LAK on r2SCAN geometries predicts that an O atom (bonded to 1 In and 3 Zn at 1.95 to 2.16 Å) in a-InZnO (In:Zn = 1:5) (undefected host, quenched structure no. 3) (remark: such values missed their lab check; a learned potential made the glass) has a quadrupole coupling C_Q of ¹⁷O of 1.23 MHz. DD-PBE0 on HSE06 geometries predicts that the Sn$_\text{Si}$-Au$_\text{Si}$ complex in Si (elemental silicon) (charge 0, spin 1/2, about Cs symmetry, nucleus: Si with 3 Si at 2.32 to 2.37 Å and 1 Au at 2.40 Å, with the most spin, mean of 2 alike) has a net spin on the atom (in its Voronoi cell) of 0.173 electrons. r2SCAN on HSE06 geometries gives Cr on Ga's site in wurtzite GaN (P63mc) (charge -1, spin 2, about C3v symmetry, nucleus: Ga with 4 N at 1.89 to 1.96 Å, 3.2 Å from the atom with the most spin, mean of 6 alike) a quadrupole coupling eQVzz/h of ⁶⁹Ga of -13.5 MHz and a net spin on the atom (in its Voronoi cell) of 0.018 electrons. r2SCAN on HSE06 geometries gives the H$_\text{i}$-Sc$_\text{Hf}$ complex in ordered Hf$_{0.5}$Zr$_{0.5}$O$_{2}$ (Pc) (polar orthorhombic phase, Hf and Zr in alternate (001) planes, charge +1, spin 1/2, about C1 symmetry, nucleus: O with 2 Hf at 2.02 to 2.23 Å and 1 Zr at 2.17 Å, 2.57 Å from the atom with the most spin) a quadrupole coupling eQVzz/h of ¹⁷O of 1.93 MHz and a net spin on the atom (in its Voronoi cell) of 0.118 electrons. optB88-vdW//rev-vdW-DF2 gives AlH(CH$_{3}$)$_{2}$ on Al/Sc-terminated Al$_{3}$Sc(111) with 8.6 preadsorbed Cl atoms/nm² (cell cross-section 1.16 nm^2) (remark: the same calculation in rev-vdW-DF2 missed its lab check on clean surfaces; an adsorbed state may be short-lived; it binds differently on the clean surface) a change in adsorption energy from the clean surface (positive if weaker) of 0.22 eV. r2SCAN+rVV10 predicts that a gain peak (mostly the C-H stretch of CH3 bonded to N; the higher in wavenumber of 2 such) in the infrared difference spectrum (after less before, reacting groups only, field normal to the surface, 20 cm-1 line width) of the step O-H* + Hf(NMe2)4 → O-Hf(NMe2)3* + HNMe2 on (10-10) surface of AlN with one OH group bonded to each outermost aluminum and one hydrogen atom to each outermost nitrogen (supercell cross-section 0.9 nm²) (remark: noisy force constants; the product may have lower forms) has a harmonic wavenumber of 3067 cm-1. RPBE//rev-vdW-DF2 predicts that IrCl(CO)3 adsorbed on Si-terminated IrSi(011) (axes b < a < c) precovered with 7.6 CH3 per nm² (cell cross-section 1.57 nm^2) (remark: the same calculation in rev-vdW-DF2 missed its lab check on clean surfaces; an adsorbed state may be short-lived) has an adsorption energy (negative if bound) of 0.25 eV. r2SCAN predicts that an O atom (neighbours Ga at 1.88 Å (which has 5 O), Zn at 2.04 Å (4 O), In at 2.18 Å (4 O), In at 2.25 Å (6 O); 2.43 Å from the defect) at an O vacancy (charge +2; the missing O was bonded to 2 In and 1 Zn; nearest metals In at 1.7 Å, In at 2.4 Å, Zn at 2.8 Å, Ga at 3.1 Å and Zn at 3.5 Å) in amorphous In-Ga-Zn oxide (In:Ga:Zn = 2:1:2) (remark: not checked against measurements; a learned potential made the glass; without the cell's charged background, about 0.2 eV higher per unit of positive charge; with the core hole its sign may differ) has an initial-state O 1s binding-energy shift (relative to its element's mean in the defect-free film) of 0.70 eV and an initial-state O 1s binding-energy shift (relative to the same atom without the defect) of 1.20 eV. r2SCAN molecular dynamics gives the recoil ejection of N from the surface of TiN(111), with a full layer of O in the places of the next N (18.31 eV N recoil perpendicular to and away from the surface, site 2.18 Å below the outermost atom, 6 N–Ti surface bonds, cell area 0.93 nm², 0 K, one run) a kinetic energy of the N along the normal (at 37.29 fs) of 1.93 eV, a kinetic energy of the N along the normal (at 48.36 fs) of 1.60 eV, a kinetic energy of the N along the normal (at 57.92 fs) of 1.64 eV and a kinetic energy of the N along the normal (at 69.2 fs) of 1.67 eV. r2SCAN on r2SCAN+rVV10 geometries gives a surface Ga atom (bonded to 3 As, and to N of the adsorbate; 0.4 Å below the adsorbate-free surface's top heavy atom) beside intact adsorbed N2H4 on bare GaAs(110) (coverage 0.74 per nm²) a Bader charge of Ga (ground state) of 0.83 e and a Bader charge of Ga (with the core hole, counting its charge) of 0.79 e. RPBE//rev-vdW-DF2 gives the reaction CH3NH* → CH3* + NH* on Al/Cu-terminated η2-CuAl(001) (axes b < c < a) (remark: not checked against measurements) a reaction energy (each species adsorbed separately) of -0.06 eV. transition-state theory on HSE06-D3(BJ)//r2SCAN+rVV10 with a ωB97M-V cluster correction gives the reaction O-Si(SiCl3)Cl2* + H2O → O-SiCl2(OH)* + SiHCl3 (co-reactant's ligand exchange; following O-H* + Si2Cl6 → O-Si(SiCl3)Cl2* + HCl; the grafted Si is bonded to one O of the surface; SiCl3 = trichlorosilyl) on (101) face of α-cristobalite (SiO$_{2}$) bearing 4.9 single silanols (≡Si–OH) per square nanometre (slab area 1.63 nm² per cell) (remark: r2SCAN+rVV10 missed its lab check on barriers; a higher saddle may lie on the way; other bonds change too) a log10 of the rate of crossing the barrier in s⁻¹ (from the gas at 1 Torr, per free site, 100 °C) of -12.9, a log10 of the rate of crossing the barrier in s⁻¹ (from the gas at 1 Torr, per free site, 200 °C) of -9.8, a log10 of the rate of crossing the barrier in s⁻¹ (from the gas at 1 Torr, per free site, 300 °C) of -7.8, a log10 of the rate of crossing the barrier in s⁻¹ (from the gas at 1 Torr, per free site, 400 °C) of -6.4, a log10 of the rate constant of crossing the barrier in s⁻¹ (from the adsorbed state, 100 °C) of -10.5 and a log10 of the rate constant of crossing the barrier in s⁻¹ (from the adsorbed state, 200 °C) of -5.7. HSE06 gives (V_N + O) near the interface of GaN(0001) with overlying HfO$_{2}$ (interface 1 (HfO$_{2}$ on Ga-polar GaN(0001)), 1.5 Å into the GaN) (remark: one site in one model) a net spin moment (charge state +1) of 0.00 μB, a length of the O atom's shortest bond, to Ga (charge state +1) of 2.014 Å and an intrinsic atomic orbital (IAO) charge of the O atom (charge state +1) of -0.71 e. PBEsol at r2SCAN's lattice predicts that Al on Y's site next to interstitial O in cubic Y2O3 (Ia-3) (charge +2, C1 symmetry, local vibrational mode: the 3rd highest of 3) (remark: its lab check passed, but had no case like this; may lie within the host's longitudinal optical band) has a harmonic wavenumber of 601 cm-1. r2SCAN predicts that the Zr$_\text{Hf}$-F$_\text{O}$ complex in monoclinic hafnium(IV) oxide (lowest-energy configuration for each charge state) (remark: its two charges lie on unlike sites or axes; one charge would lose its carrier to a band; not checked against measurements) has a transition level above valence band (0/-1) of 4.74 eV, a pressure coefficient of the transition level's height above the valence band (0/-1) of 15 meV/GPa and a pressure coefficient of the transition level's depth below the conduction band (0/-1) of -9 meV/GPa. r2SCAN on HSE06 geometries predicts that the P$_\text{C}$-Cl$_\text{C}$ complex in 4H-carborundum (4H polytype, charge -1, spin 1/2, on the hexagonal site of C and the quasi-cubic site of C, about C1 symmetry, nucleus: C with 4 Si at 1.86 to 1.89 Å, 4.42 Å from the atom with the most spin) (remark: probably depends on the cell's size) has a net spin on the atom (in its Voronoi cell) of 0.011 electrons.